At the PBEsol + Kubo-Greenwood level, Co randomly substituted for Ru in Ru (P63/mmc) (c = 3.1/100 per lattice site, FM starting guess, static ions, averaged over current directions) (remark: functionals differ widely on it) shows a residual resistivity ρ_↑ of the spin channel parallel to the initial magnetic moments of 6.9 μΩ-cm and a ρ_0↓ (↓ = spin antiparallel to the starting moments) of 5.7 μΩ-cm. At the LDA + Kubo-Greenwood on PBEsol geometries level, Co randomly substituted for Cu in Cu (Fm-3m) (c = 2.9/100 per lattice site, FM starting guess, static ions, averaged over current directions) (remark: functionals differ widely on it; a cell was relaxed with other moments than it ended with) shows a residual resistivity ρ_↑ of the spin channel parallel to the initial magnetic moments of 5.9 μΩ-cm and a ρ_0↓ (↓ = spin antiparallel to the starting moments) of 42 μΩ-cm. At the LDA + Kubo-Greenwood on PBEsol geometries level, antisite disorder in CoAl (Pm-3m) (long-range order parameter 0.75, where 1 is ordered and 0 random, begun with parallel moments, atoms at rest, averaged over directions) (remark: not checked against measurements; functionals differ widely on it; from only two cells) shows a residual resistivity ρ_↑ of the spin channel parallel to the initial magnetic moments of 200 μΩ-cm and a ρ_0↓ (↓ = spin antiparallel to the starting moments) of 480 μΩ-cm. At the r²SCAN + Kubo-Greenwood on PBEsol geometries level, Ru randomly substituted for Al in RuAl (Pm-3m) (defect site fraction 2.8/100 overall, 6% on Al sites, FM initial guess, static ions, mean over x, y and z) (remark: this functional tends to overestimate metals' moments) shows a residual resistivity ρ_↑ of the spin channel parallel to the initial magnetic moments of 41 μΩ-cm and a ρ_0↓ (↓ = spin antiparallel to the starting moments) of 35 μΩ-cm.